DFT results

| formula | system | theory | remark | result |
|---|---|---|---|---|
| a shorted capacitor of tetragonal (P42/nmc) Hf0.5Zr0.5O2 (100) between Ru(0001) electrodes | 8 cation planes thick, ordered alloy, clamped to the polar phase's lattice, pseudocubic indices, fourfold axis in the plane along the polar phase's long axis, hcp Ru strained to fit the film, abrupt single-domain model | PBEsol on r2SCAN+rVV10 geometries | not checked against measurements; the electrode is strained by up to 5.9% | energy measured from that of the same MIM capacitor with a polar film 76 meV per formula unit; ΔE_interfaces+field relative to the polar capacitor 0.16 J/m² |
| short-circuited metal-insulator-metal stack of Pt(110), tetragonal P42/nmc Hf0.5Zr0.5O2(100) and Pt(110) | 8 cation planes thick, ordered alloy, clamped to the polar phase's lattice, pseudocubic indices, fourfold axis in the plane along the polar phase's long axis, fcc Pt strained to fit the film, abrupt single-domain model | PBEsol on r2SCAN+rVV10 geometries | not checked against measurements; the electrode is strained by up to 5.7%; an electrode reconstructed; an electrode reconstructed in the reference capacitor | energy measured from that of the same MIM capacitor with a polar film 28 meV per formula unit; ΔE_interfaces+field relative to the polar capacitor -0.30 J/m² |
| short-circuited metal-insulator-metal stack of Ru(0001), tetragonal P42/nmc ZrO2(100) and Ru(0001) | 8 cation planes thick, clamped to the polar phase's lattice, pseudocubic indices, fourfold axis in the plane along the polar phase's long axis, hcp Ru strained to fit the film, abrupt single-domain model | RPBE on r2SCAN+rVV10 geometries | not checked against measurements; the electrode is strained by up to 5.5%; the film's middle turned polar | energy measured from that of the same MIM capacitor with a polar film 37 meV per formula unit |